Simulation summary

Task: estimate the GW (G₀W₀@r²SCAN) result for Al2SeO6 (Pnnm) (start: r²SCAN).
Answer: calculated bandgap 5.95 eV

Q: What does the study of a defect (r²SCAN, against HSE06's band edges) give for the $\mathrm{Pd_{Ga}}$ defect in GaZn$_{2}$CuTe$_{4}$ (No. 121)?
A: The ΔE$_{f}$ of the defect at midgap under optimal growth conditions for its formation is 1.03 eV.

Task: estimate the HSE06 result for α-lithium hexahydroaluminate.
Answer: calculated bandgap 4.70 eV

Q: What does r²SCAN+rVV10 give for Bi$_{2}$Sr$_{3}$O (No. 63)?
A: The elongation ratio of the Wulff shape is 1.02, the flatness of the minimum-surface-energy crystal shape is 1.19, the area fraction of the dominant facet family in the Wulff shape is 21 %, the average surface energy of the equilibrium crystal shape is 0.665 J m⁻², the 5 nm particle formation energy is -1.505 eV/atom and the sphericity (Wulff construction) is 0.95.

Q: What does r²SCAN+rVV10 give for the (110) surface of MgSr$_{2}$TeO$_{6}$ (No. 12) (remark: may be polar)?
A: The E$_{surf}$ is 2.28 J m⁻².

Q: What does r²SCAN+rVV10 give for GaInSe$_{3}$ (No. 169)?
A: The volume per atom is 26.5 A^3/atom.

Task: estimate the HSE06 result for Th3AsN3 (R3m).
Answer: formation energy per atom -1.71 eV/atom

Task: estimate the r²SCAN result for the (001) surface of PbMgTh (No. 139) (remark: on (001), next to Th).
Answer: r²SCAN barrier height ΔE‡ for dissociating adsorbed NH$_{3}$ 1.03 eV, r2SCAN activation energy for NH$_{3}$ dissociation from the gas phase 0.09 eV and E$_{TS}$ for NH$_{3}$ dissociation in r2SCAN 0.089 eV

Q: What does the study of doping limits (r²SCAN, against HSE06's band edges) give for Sn$_{2}$ZrO$_{6}$ (No. 162)?
A: The depth of the n-type pinning level below the bottom of the conduction band is 0.66 eV.

Task: estimate the r²SCAN0 result for Ba2Hf7O16 (R-3).
Answer: calculated E$_{g}$ (direct) 7.00 eV, mass density 9.24 g/cc and E$_{compound}$ − E$_{competing}$ phases 47 meV atom⁻¹

Task: estimate the G₀W₀@r²SCAN (with r²SCAN's spin-orbit coupling added) result for Sn$_{2}$BF$_{7}$ (No. 62).
Answer: calculated spin-orbit-corrected G0W0 minimum direct gap 7.32 eV and calculated energy of the minimum direct gap above E$_{g}$ in G₀W₀ with SO coupling 0.00 eV

Q: What does r²SCAN+rVV10 give for MnGe$_{2}$S$_{4}$ (No. 166)?
A: The magnetic moment per atom is 0.00 μB/atom.

Q: What does the study of doping limits (r²SCAN+rVV10, against HSE06's band edges) give for Cd$_{3}$Te$_{2}$Se (No. 9)?
A: The depth of the n-type pinning level below the bottom of the conduction band is -0.50 eV, the p-type pinning level E$_{pin}$ − E$_{VBM}$ is -0.19 eV and the larger of the n-type and p-type doping limits is -0.19 eV.

Q: What does r²SCAN give for TaAl3 (R-3m)?
A: The magnetic moment per atom is 0.00 μB/atom.

Q: What does r²SCAN give for SbO$_{5}$As (No. 19)?
A: The formation energy per atom is -1.39 eV/atom.

Q: What does r²SCAN+rVV10 give for CuSiSbTe (No. 160)?
A: The formation energy per atom is 0.02 eV/atom.

Q: What does r²SCAN give for Cu$_{2}$Sc$_{5}$Sb (No. 140)?
A: The magnetic moment per atom is 0.00 μB/atom.

Q: What does r²SCAN+rVV10 give for the $\mathrm{V_{S}}$[0] defect in ZnCu$_{2}$GeTe$_{3}$S (No. 8) (S-rich regime)?
A: The formation energy is 2.70 eV.

Q: What does G₀W₀@r²SCAN give for KZn(HPO4)(H2PO4)·H2O (P-1)?
A: The calculated QP gap at the G0W0 level is 8.26 eV.

Q: What does r²SCAN+rVV10 give for ordered Mg$_{0.5}$Zn$_{0.5}$Te$_{0.75}$Se$_{0.25}$ (No. 5)?
A: The magnetic moment per atom is 0.00 μB/atom.

Task: estimate the r²SCAN, against HSE06's band edges result for the $\mathrm{Cu_{i}}$ defect in Ca$_{3}$SbBO$_{3}$ (No. 194).
Answer: donor level below the CBM 0.96 eV, acceptor charge transition level referenced to the VBM 2.09 eV and trap depth of the deepest defect level, relative to the nearest band edge 0.96 eV

Q: What does r²SCAN give for BiInSeS2 (P21/m)?
A: The mass density is 5.75 g/cc, the E$_{compound}$ − E$_{competing}$ phases is 42 meV atom⁻¹ and the cohesive energy (E$_{coh}$) is 3.18 eV/atom.

Task: estimate the r²SCAN result for Gd3Ni6Ga2 (Im-3m).
Answer: rigidity modulus 55 GPa and Young's modulus E 141 GPa

Q: What does r²SCAN give for SnY$_{3}$C (No. 221)?
A: The formation energy per atom is -0.78 eV/atom.